Nb2 Se1 (P4/nmm)
functional: r2SCAN+rVV10
permittivity at 633 nm (ε1): 0.75
permittivity at 633 nm (ε2): 19

F1 Li1 Nb2 O6 Sr1 (I-4m2)
functional: r2SCAN shifted to the HSE06 gap
refractive index at long wavelengths: 1.95
electronic permittivity: 3.78
refractive index at 589 nm: 1.99
birefringence at long wavelengths: 0.014
birefringence at 589 nm: 0.032
Abbe number: 28

Tb10Mn13C18 (I-43m)
functional: r2SCAN
remark: metallic, and in good metals electrons carry most of the heat
bulk over shear modulus: 1.46
longitudinal sound speed: 5.89 km/s
transverse sound speed: 3.52 km/s
mean sound speed: 3.90 km/s
Debye temperature: 495 K
minimum lattice thermal conductivity: 1.3 W/(m K)

Br5 K1 Rb2 Zn1 (I4/mcm)
functional: HSE06
calculated band gap: 4.8 eV